formula  symmetry  functional  single-crystal elastic constant C44 [GPa]  Poisson's ratio νH in the Hill approximation  longitudinal sound velocity vl (polycrystalline) [km s⁻¹]  polycrystalline transverse sound velocity [km s⁻¹]  elastic-constant Debye temperature TD [K]
rhombohedral Cu3 Mo3 Pt2  R32  MACE-MPA-0 (machine-learned potential)  68.26  0.368  5.181  2.364  324.7
hexagonal Hg1 Pd1 Y1  P-62m  PET-MAD-S 1.6 (machine-learned potential)  39.43  0.352  3.482  1.665  200.7
rhombohedral Ag1 F6 Rb1  R-3  GGA-PBEsol  4.27  0.301  2.468  1.318  174.7
KLuO2  P63/mmc  MACE-MPA-0 (machine-learned potential)  31.56  0.253  4.844  2.784  369.1